[PET-OMat-S (machine-learned potential)] Ga4HfTiZr4 (space group P4/m): vt (polycrystal) = 3.049 km s⁻¹, θD from elastic constants = 374.0 K
[PET-OMAD-S (machine-learned potential)] Cd2MgSTe3Zn (space group Cm): vt (polycrystal) = 1.713 km s⁻¹, θD from elastic constants = 185.1 K
[PET-OMat-S (machine-learned potential)] Co2IrTaV (space group Cmmm): vt (polycrystal) = 2.586 km s⁻¹, θD from elastic constants = 364.5 K
[DFT-PBEsol] Al5As3Sb2 (space group Cm): vt (polycrystal) = 2.943 km s⁻¹, θD from elastic constants = 332.2 K
[SevenNet-0 (machine-learned potential)] PbSnTa4Ti2 (space group C2): vt (polycrystal) = 1.705 km s⁻¹, θD from elastic constants = 215.5 K
[DFT-r2SCAN] Fe4Pt3Ni (space group P4/mmm): vt (polycrystal) = 2.484 km s⁻¹, θD from elastic constants = 349.7 K
[PET-OMAD-S (machine-learned potential)] Ge2MoSi2W (space group Amm2): vt (polycrystal) = 3.961 km s⁻¹, θD from elastic constants = 538.8 K
[MACE-MPA-0 (machine-learned potential)] FeNi3Ga12 (space group Amm2): vt (polycrystal) = 2.390 km s⁻¹, θD from elastic constants = 313.7 K